Simulation summary

DFT (PBEsol) gives ZnAgY4 (space group P4/mmm, no. 123) a compression modulus of 55 GPa.
DFT (PBEsol) predicts that Ru5CoW2 (space group I4/mmm, no. 139) has a compression modulus of 333 GPa.
PET-OMat-S (machine-learned potential) gives CaRh3SnGe (space group P-6m2) a compression modulus of 117 GPa.
DFT (r2SCAN) gives AlZrSr2O6 (space group Fm-3m, no. 225) a compression modulus of 166 GPa.
hybrid DFT (HSE06) predicts that BiAg2Cs (space group Pmmn, no. 59) has a compression modulus of 19 GPa.
PET-OMat-S (machine-learned potential) gives Bi2CdK4 (space group R-3m, no. 166) a compression modulus of 10 GPa.
DFT (PBEsol) predicts that BaSrAl4S4Se4 (space group C222) has a compression modulus of 35 GPa.
DFT (PBEsol) predicts that AuMgCsTe2 (space group Cmme, no. 67) has a compression modulus of 18 GPa.
DFT (PBEsol) predicts that LaNaOS (space group P4/nmm) has a compression modulus of 63 GPa.
DFT (PBEsol) predicts that CaYLiS3 (space group C2/m) has a compression modulus of 62 GPa.
DFT (PBEsol) predicts that TiSr2O3F2 (space group P4/nmm, no. 129) has a compression modulus of 97 GPa.
PET-MAD-S 1.6 (machine-learned potential) predicts that ZnPd2MgBa (space group I-4m2, no. 119) has a compression modulus of 59 GPa.